DFT results

## TaRu<sub>3</sub>B in Pm-3m
DFT (r2SCAN) results
density: 12.40 g/cm³
states at Fermi level: 0.25 per eV per atom